* AlGa3N4(010) [wurtzite (11-20)] covered by Mg(0001): r2SCAN+rVV10 (remark: this method failed a lab check: work of separation) work of separation 1.57 J/m²
* HfNI/WS2 bilayer: r2SCAN+rVV10 with HSE06 band edges (remark: this method failed a lab check: barrier for holes) hole barrier from the lower sheet into the upper -0.610 eV
* VTe2/1L MoSSe (S side down) contact: r2SCAN+rVV10 unrelaxed work of separation 0.291 J/m², spacing 3.50 Å, work function of the contact 4.83 eV, change of vacuum level on adding the sheet -0.587 eV
* LaGa2(10-12) covered by ZrSi(010): r2SCAN+rVV10 work of separation 1.94 J/m², shortest distance across 2.37 Å, contact potential 0.441 eV
* Ba3P4(110)/InP(110) heterojunction: r2SCAN+rVV10 with HSE06 band edges valence offset (film less substrate) 0.714 eV, conduction offset (film less substrate) 0.403 eV
* SrS2(112)/BaSnO3(110) heterojunction: r2SCAN+rVV10 with HSE06 band edges valence offset (film less substrate) 2.85 eV, conduction offset (film less substrate) 2.64 eV
* Ag2ZnSnS4(110) covered by Mo2N(100): r2SCAN+rVV10 (remark: this method failed a lab check: work of separation) work of separation 1.88 J/m²
* P4/nmm BaHBr(101) on F-43m GaAs(110): r2SCAN+rVV10 with HSE06 band edges valence offset (film less substrate) -1.75 eV, conduction offset (film less substrate) 1.02 eV